First-principles data

r2SCAN+rVV10 predicts that C10H20N4O4S (P-1) has an average Bader volume per C atom of 7.0 Å^3, an average Bader volume per H atom of 4.8 Å^3, an average Bader volume per O atom of 17.2 Å^3, an average Bader volume per N atom of 15.4 Å^3 and an average Bader volume per S atom of 29.8 Å^3.

r²SCAN predicts that wolframite-type GaTaO4 (P2/c) has an average Bader volume per Ga atom of 7.0 Å^3, an average Bader volume per Ta atom of 9.0 Å^3 and an average Bader volume per O atom of 11.9 Å^3.

r2SCAN+rVV10 predicts that BaAuSb (P63/mmc) has an average Bader volume per Ba atom of 27.4 Å^3, an average Bader volume per Au atom of 30.2 Å^3 and an average Bader volume per Sb atom of 34.4 Å^3.

r2SCAN+rVV10 gives gamma-CaCl2·4H2O an average Bader volume per Ca atom of 12.3 Å^3, an average Bader volume per O atom of 20.1 Å^3, an average Bader volume per H atom of 2.2 Å^3 and an average Bader volume per Cl atom of 35.0 Å^3.

r2SCAN+rVV10 gives CaY3Bi4 (P2/c) an average Bader volume per Ca atom of 15.0 Å^3, an average Bader volume per Y atom of 17.6 Å^3 and an average Bader volume per Bi atom of 46.5 Å^3.

r²SCAN gives UCoAl (P-62m) an average Bader volume per U atom of 20.6 Å^3, an average Bader volume per Co atom of 19.8 Å^3 and an average Bader volume per Al atom of 10.0 Å^3.

r²SCAN predicts that Ag2Au9Zn (P4/mmm) has an average Bader volume per Ag atom of 15.2 Å^3, an average Bader volume per Au atom of 18.2 Å^3 and an average Bader volume per Zn atom of 11.5 Å^3.

r²SCAN predicts that Ir2Si3 (P6_3/mmc) has an average Bader volume per Ir atom of 22.6 Å^3 and an average Bader volume per Si atom of 10.3 Å^3.